{"formula": "PtO₂ (platinum oxide)", "case": "2D slab", "xc": "HSE06@PBE", "theoretical electronic band gap [eV]": 3.29}
{"formula": "ZrSn₃Se₈ (zirconium tin selenide)", "sg": "P-3m1, No. 164", "case": "+1.12% shear deformation between [11-20] and [0001]", "xc": "DFT-LDA", "remark": "doubtful: the gap is so narrow that the bands may be crossed or inverted", "theoretical electronic band gap [eV]": 0.13}